one HCl molecule on free-standing graphene with a hexavacancy formed by removing one six-membered ring, dissociatively chemisorbed
functional: r²SCAN+rVV10
remark: one such state, which may not be the lowest
distance of its centre of mass from the sheet's mid-plane: 0.00 Å
lateral distance of its centre of mass from the defect's centre: 1.10 Å
Bader charge of the molecule's atoms together: 0.07 e
shortest distance from the molecule's Cl to the sheet's C: 1.74 Å
shortest distance from the molecule's H to the sheet's C: 1.08 Å
Cl-H distance between the molecule's formerly bonded atoms: 2.598 Å